Computed values

- regular Si–O bond near the interface between amorphous SiO$_{2}$ and amorphous Al$_{2}$O$_{3}$ on top of it, 0.4 Å into the amorphous Al2O3 from interface 1, total charge 0, reaction: among the atoms of Si-O + a free H atom, a step that breaks Al-O, Al-O and Al-O and forms Al-O and O-H: r²SCAN + harmonic transition-state theory (remark: one path at one site in one model; a more direct path may be much lower; only H's modes are counted, with one too many at the saddle; no tunnelling; not checked against measurements) kinetic isotope effect on the forward rate, hydrogen over deuterium (at 125 °C) 0.7, kinetic isotope effect on the forward rate, hydrogen over deuterium (at 400 °C) 0.9, kinetic isotope effect on the reverse rate, hydrogen over deuterium (at 125 °C) 3.7, kinetic isotope effect on the reverse rate, hydrogen over deuterium (at 400 °C) 2.0